| compound | symmetry | case | theory | remark | result |
|---|---|---|---|---|---|
| Ge7Si3 | R3m, no. 160 | neutral Si vacancy defect (VSi) (site 2 of 3), 30-atom cell, Si-rich growth conditions | DFT-PBE | doubtful | formation energy 2.6 eV |
| Cd3Hg3Se2Te4 | P3m1, no. 156 | In replacing Cd (InCd) (next to 3 Se and 1 Te), 1 out of 9 | PW91 | doubtful: it includes the strain energy of another functional's geometry | substitution energy 0.5 eV |
| Nb2AsP | Pc, no. 7 | - | DFT-r2SCAN | - | volume 17 Å³/atom |
| LuAuSn | F-43m, no. 216 | (1 1 0) surface plane, 4.7 Å thick | DFT-PBE | - | electron affinity 3.6 eV |
| KLaC2O6 | Pmn2_1, no. 31 | - | SevenNet-0 (machine-learned potential) | - | lowest optical phonon at the zone centre (negative if imaginary) 67.10 cm⁻¹ |
| K2AlInTe4 | I-42m, no. 121 | - | DFT-r2SCAN | - | volume 34 Å³/atom |
| InGa2As3 | Cm | - | DFT-PBEsol | - | volume 24 Å³/atom |
| alpha-PtO2 | P-3m1, no. 164 | nanosheet, 4-layer-thick film | DFT (LDA) | - | electron affinity 5.7 eV |
| wurtzite InP | P6_3mc, no. 186 | Pb replacing In (PbIn), 1 out of 18 | DFT-r2SCAN | doubtful | net spin moment of the cell 0.500 μB; largest spin moment on one atom 0.058 μB |
| Mg3H4O5 | P-3m1, no. 164 | neutral O vacancy defect (VO) (site 2 of 3), 48-atom cell, μ_i = μ_i(pure element) | MACE-MPA-0+D3(BJ) (machine-learned potential) | - | formation energy 4.5 eV |
| fluorite-type NiSi2 | - | (1 1 1) surface plane, 15.6 Å thick | DFT-PBEsol | - | mean distance to the nearest neighbour 2.317 Å; distance between the film's outermost nuclei 13.80 Å; shortest distance between two atoms 2.295 Å |
| AlBP2 | P-4m2, no. 115 | neutral B vacancy defect (VB), 32-atom supercell | DFT-PBEsol | - | mean outward shift of the defect site's first shell of neighbours 0.012 Å; largest shift of a host atom 0.144 Å |
| ZrTiS4 | P2_1/m, no. 11 | (0 1 0) surface plane, 5.6 Å thick | DFT-PBEsol | - | electron affinity 5.4 eV |
| SnSi7 | P-43m, no. 215 | P replacing Si (PSi) (next to 4 Si), 1 out of 28 | optB88-vdW | - | computed gap between filled and empty levels 0.000 eV |
| In4TeSe2S | P3m1, no. 156 | Bi replacing Te (BiTe), 1 out of 4 | SevenNet-0+D3(BJ) (machine-learned potential) | - | substitution energy 1.0 eV |
| L10 TiGa | - | (1 1 0) surface plane, 9.8 Å thick | SCAN | - | computed band gap 0.0 eV |